First-principles data

At the r2SCAN level, a TiCs2Br5I(100) slab (I4mm) (t_film = 15.3 Å) shows a theoretical Eg (direct) of 1.516 eV.
At the r2SCAN level, the Ga_Co defect in CoPb2TeO6 (C2/m) (1 of 4 replaced) (remark: doubtful: the moment doesn't fit the electron count, so bands are partly filled on this k-mesh) shows a total spin moment per cell of 8.815 μB and a maximum atom-resolved spin moment of 2.606 μB.
According to SevenNet-0 (machine-learned potential), Sc2N (R-3m) has a K0 of 153 GPa.
At the r2SCAN+rVV10 level, the Pb_Ga defect in GaNi2Co5 (Amm2) (1 of 4 replaced) shows a density of electronic states g(E) within roughly 0.4 eV on either side of the Fermi level of 0.807 states/eV per atom, a spin polarisation of the electronic states near the Fermi level of -60.66 % and a maximum atom-resolved spin moment of 1.998 μB.
At the r2SCAN level, an α-cristobalite GeO2(100) slab (P4_12_12) (t_film = 12.5 Å) shows a theoretical VBM–CBM gap of 3.94 eV. As measured, bulk GeO2 (rutile, P42/mnm) has a band gap of 4.68 eV.
At the HSE06 level, the neutral Pb_Zn defect in Zn2Pb3S5 (C2/m) (cell size N_atoms = 30) shows a theoretical largest energy gap near the Fermi level of 1.824 eV and a theoretical HOMO-LUMO gap of 1.824 eV.
At the r2SCAN level, Mo4N3 (Imm2) shows a ΔHf of -0.47 eV/atom.
According to LDA, Cu3Sr2O5 (Cmmm) has a density of electronic states g(E) within roughly 0.4 eV on either side of the Fermi level of 0.306 states/eV per atom.
At the HSE06 level, In substituting for Zn (site 2 of 3) in Cd3HgZn3Te7 (Cm) (1 in 9) shows a theoretical largest energy gap near the Fermi level of 1.211 eV and a theoretical HOMO-LUMO gap of 0.000 eV.
According to PET-MAD-S 1.6 (machine-learned potential), V3Zr3C (Fd-3m) has a ΔHf of -0.25 eV/atom.
At the r2SCAN level, a VAg2KO4(100) slab (I-42m) (t_film = 8.7 Å) shows an E_surf of 0.43 J/m^2.
At the r2SCAN+D4 level, the (010) surface of K2HSBr (P21/m) (9.6 Å film) shows an ionization potential of 5.04 eV.
At the r2SCAN level, the Hf_Mo defect (site 3 of 5) in Mo14WTa (P4/mmm) (1 of 28 replaced) shows a density of electronic states g(E) within roughly 0.4 eV on either side of the Fermi level of 0.491 states/eV per atom.
According to HISS+SOC, a PtS2(001) slab (Fd-3m) (t_film = 10.0 Å) has a theoretical Eg (direct) of 1.424 eV.
At the HSE06 level, the neutral S_i defect in Sr3SSe2 (P-3m1) (cell size N_atoms = 24) shows a theoretical largest energy gap near the Fermi level of 3.155 eV and a theoretical HOMO-LUMO gap of 3.155 eV.
At the HSE06 level, Ir substituting for Mg in orthorhombic MgSiN2 (Pna21) (1 in 8) shows a theoretical largest energy gap near the Fermi level of 2.094 eV, a theoretical HOMO-LUMO gap of 2.094 eV, a total spin moment per cell of 1 μB and a maximum atom-resolved spin moment of 0.510 μB. Experimentally, undoped MgSiN2 (Pna21) has a band gap of 5.6 eV (X-ray emission and absorption).
At the optB88-vdW level, SrRuGa (P4/nmm) (remark: doubtful: it includes the strain energy of another functional's geometry) shows a ΔHf of -0.29 eV/atom.
At the PBEsol level, a SnMnTl2Cl6(10-10) slab (R-3) (t_film = 8.6 Å) (remark: not the ground state) shows a maximum atom-resolved spin moment of 4.245 μB.
According to GAM, C substituting for N (site 3 of 8) in Hf3Zr2V3N8 (R3m) (4.17% C) (remark: doubtful: the cells may differ in a second way, such as a distortion that only some of them made, so their differences needn't come from the stated change) has a density of electronic states g(E) within roughly 0.4 eV on either side of the Fermi level of 0.418 states/eV per atom, a spin polarisation of the electronic states near the Fermi level of 19.59 %, a total spin moment per cell of 2.181 μB and a maximum atom-resolved spin moment of 1.520 μB.
At the PET-OMat-S (machine-learned potential) level, ordered Mg0.2Cd0.4Hg0.4S (I-4m2) shows a lowest zone-center optical phonon frequency (negative if imaginary) of 26.53 cm⁻¹.
At the r2SCAN+D3(BJ) level, a sheet of Te2Se (R3m) (4 layers) shows a mean nearest-neighbour distance of 2.892 angstrom, a height difference Δz between the highest and lowest atoms of 22.90 angstrom and an avg. interlayer spacing of 6.484 angstrom.
At the PBEsol level, the (11-20) surface of Mg4Pd2GaAl (P-6m2) (6.6 Å film) shows a density of electronic states g(E) within roughly 0.2 eV on either side of the Fermi level of 0.436 states/eV per atom.
At the HSE06 level, the Al_Be defect in BeNaP (P-6m2) (12.5% Al substitution) shows a theoretical largest energy gap near the Fermi level of 0.937 eV and a theoretical HOMO-LUMO gap of 0.000 eV.
According to r2SCAN, RhCuNb10 (C2/m) has an average volume per atom of 17.1 Å³ per atom.